## Cl4Mo in P2/c, no. 13
r2SCAN+U+rVV10 results
formation energy: -1.1 eV atom⁻¹
experiment: Cl4Mo (phase not stated): formation enthalpy -477 kJ/mol, or -0.989 eV/atom (298 K)

## BaCa2RhO5 in Immm
DFT-r2SCAN results
net spin moment: 0.0 μ_B/atom

## AlNi2Tb2 in Immm, no. 71
DFT-r2SCAN results
remark: 4f moments left out
net spin moment: 0.0 μ_B/atom

## Cl4CsGa in P21/m, no. 11
optB86b-vdW results
calculated direct band gap: 4.22 eV

## C2ScTi in R-3m, no. 166
DFT-r2SCAN results
D_calc: 4.28 g cm⁻³
ΔE vs. competing phases: 157 meV atom⁻¹
atomization energy per atom: 6.62 eV atom⁻¹
total DOS at the Fermi energy: 0.44 per eV per atom

## H3Li6N in R-3, no. 148
DFT-PBE results
net spin moment: 0.0 μ_B/atom

## 2H-MoTe2 in P63/mmc
r2SCAN+D4 results
D_calc: 6.85 g cm⁻³
ΔE vs. competing phases: 28 meV atom⁻¹
experiment: density 7.7 g/cm³ (hexagonal, 298 K)

## GaGe2Li4Ni2 in P3m1, no. 156
DFT-r2SCAN results
D_calc: 5.25 g cm⁻³
ΔE vs. competing phases: 42 meV atom⁻¹
atomization energy per atom: 3.27 eV atom⁻¹
total DOS at the Fermi energy: 0.29 per eV per atom

## Ni3Pd5 in P4/mmm, no. 123
DFT-r2SCAN results
largest site-resolved magnetic moment: 1.05 μ_B
μ_0M: 0.47 T
modulus of the electron spin polarization P(E_F): 75 %
magnetic energy difference ΔE = E_other − E_FM (lowest-energy other order): 47 meV per magnetic atom

## K5AlTe4 in Pmmn
r2SCAN+rVV10 results
formation energy: -1.1 eV atom⁻¹

## C8ClK in P3m1, no. 156
r2SCAN+rVV10 results
net spin moment: 0.0 μ_B/atom

## Mn2MoN4 in Fd-3m, no. 227
DFT-r2SCAN results
net spin moment: 1.1 μ_B/atom

## F6InLiTl2 in Fm-3m, no. 225
PBE0 results
calculated direct band gap: 5.96 eV
D_calc: 6.99 g cm⁻³
ΔE vs. competing phases: 20 meV atom⁻¹

## Cs2S2Sb in C2/m, no. 12
r2SCAN+rVV10 results
formation energy: -1.1 eV atom⁻¹

## F3LiRa in P63/mmc, no. 194
r2SCAN0 results
average volume per atom: 13 Å3/atom

## CaLiO4V in Imma, no. 74
a learned potential, which relaxed it where DFT didn't results
MLIP-relaxed volume: 12.50 Å3/atom
E_form (relaxed and evaluated with an ML potential): -2.809 eV atom⁻¹
energy above hull after MLIP-only relaxation: 22 meV atom⁻¹

## Rh5Ga2Ge in Pbam
DFT-r2SCAN results
average volume per atom: 14 Å3/atom

## CrMn3N5P in P21, no. 4
DFT-r2SCAN results
formation energy: -0.6 eV atom⁻¹

## SrAlF5 in C2/c
DFT-r2SCAN results
formation energy: -4.0 eV atom⁻¹

## CrI3O9 in P63, no. 173
DFT-r2SCAN results
formation energy: -0.7 eV atom⁻¹

## Br6Cr2CsRb in P21, no. 4
r2SCAN+rVV10 results
largest site-resolved magnetic moment: 3.53 μ_B
μ_0M: 0.00 T
magnetic energy difference ΔE = E_other − E_FM (lowest-energy other order): -3 meV per magnetic atom

## KMnRhS3 in R3m, no. 160
DFT-r2SCAN results
ΔE vs. competing phases: 38 meV atom⁻¹

## Ba3Cr2O8 in C2, no. 5
DFT-r2SCAN results
largest site-resolved magnetic moment: 0.75 μ_B
μ_0M: 0.11 T
magnetic energy difference ΔE = E_other − E_FM (lowest-energy other order): 2 meV per magnetic atom

## CaCo4 in I4/mmm, no. 139
DFT-PBE results
net spin moment: 1.2 μ_B/atom

## Ba4Cl5Sb in Immm, no. 71
r2SCAN+rVV10 results
formation energy: -2.5 eV atom⁻¹

## BaLuN5Ta2 in P4/mmm, no. 123
DFT-r2SCAN results
formation energy: -1.5 eV atom⁻¹

## Dy7Ga5O36Sr18 in P-3, no. 147
DFT-HSE06 results
remark: 4f levels left out
calculated E_g: 5.0 eV

## LaFe2Sb2 in I4/mmm
DFT-r2SCAN results
D_calc: 7.19 g cm⁻³
ΔE vs. competing phases: 231 meV atom⁻¹
atomization energy per atom: 4.06 eV atom⁻¹
total DOS at the Fermi energy: 0.37 per eV per atom

## GeLi3 in Fm-3m, no. 225
DFT-PBE results
calculated E_g: 0.0 eV

## Br4Mo in P2/c, no. 13
r2SCAN+rVV10 results
average volume per atom: 29 Å3/atom

## Ag3IrRh8Zn12 in I4/mmm, no. 139
DFT-r2SCAN results
formation energy: -0.4 eV atom⁻¹

## BaLuO4Sc in C2/m, no. 12
DFT-r2SCAN results
calculated E_g: 4.2 eV